Computed values

a-InGaZnO4 cooled at a rate of 270 × 10¹² K/s, Ga atom (bonded to 5 O; 3.96 Å from the defect) at an O vacancy holding one H (charge -1; as H on metal; the missing O was bonded to 1 In, 1 Ga and 2 Zn; nearest metals Zn at 1.7 Å, Zn at 1.8 Å, Ga at 1.8 Å, In at 2.6 Å and Zn at 3.3 Å) by LAK on r2SCAN geometries (remark: such values missed their lab check; a learned potential made the glass; it may ionize in a larger cell; metals trap two of the electrons, and in HSE06 such forms are almost never as stable as charge +1) => ⁷¹Ga NMR quadrupolar coupling parameter C_Q -8.3 MHz